{"formula": "Ag/Cu(111) (single adatom, B step, triangular microfacet)", "xc": "transition-state theory on RPBE with r²SCAN+rVV10's prefactor", "remark": "the same calculation in r2SCAN+rVV10 missed its lab check on barriers", "per-path rate constant for hopping along the foot of the step at 25 °C [s⁻¹]": 1.2e+08, "per-path rate constant for hopping along the foot of the step at 100 °C [s⁻¹]": 8.1e+08, "per-path rate constant for hopping along the foot of the step at 250 °C [s⁻¹]": 7.2e+09, "per-path rate constant for hopping along the foot of the step at 400 °C [s⁻¹]": 2.4e+10}
{"formula": "lone Ru adatom at an A step (square microfacet) of Ru(0001), with Sb at every third step-edge site", "xc": "transition-state theory on PBEsol", "remark": "the same calculation in r2SCAN+rVV10 missed its lab check on barriers; the adatom is metastable, as it's lower once it enters or rearranges the surface; functionals disagree on its spin; the added element's arrangement is assumed", "per-path rate constant for hopping along the foot of the step at 25 °C [s⁻¹]": 5.3e-16, "per-path rate constant for hopping along the foot of the step at 100 °C [s⁻¹]": 2.4e-10, "per-path rate constant for hopping along the foot of the step at 250 °C [s⁻¹]": 0.00065, "per-path rate constant for hopping along the foot of the step at 400 °C [s⁻¹]": 2.4}
{"formula": "single Ir adatom at an A-type step on Ir(111) with Ni in every other edge site", "xc": "transition-state theory on RPBE with PBEsol's prefactor", "remark": "the same calculation in r2SCAN+rVV10 missed its lab check on barriers; the adatom is metastable, as it's lower once it enters or rearranges the surface; the added element's arrangement is assumed", "per-path rate constant for hopping along the foot of the step at 25 °C [s⁻¹]": 1.1e-09, "per-path rate constant for hopping along the foot of the step at 100 °C [s⁻¹]": 2.4e-05, "per-path rate constant for hopping along the foot of the step at 250 °C [s⁻¹]": 2.1, "per-path rate constant for hopping along the foot of the step at 400 °C [s⁻¹]": 1100}
{"formula": "Rh/Rh(111), single adatom at a B-type step with alternating Rh and Ge edge atoms", "xc": "transition-state theory on PBEsol", "remark": "the same calculation in r2SCAN+rVV10 missed its lab check on barriers; the adatom is metastable, as it's lower once it enters or rearranges the surface; the added element's arrangement is assumed", "per-path rate constant for hopping along the foot of the step at 25 °C [s⁻¹]": 0.29, "per-path rate constant for hopping along the foot of the step at 100 °C [s⁻¹]": 110, "per-path rate constant for hopping along the foot of the step at 250 °C [s⁻¹]": 98000, "per-path rate constant for hopping along the foot of the step at 400 °C [s⁻¹]": 4.2e+06}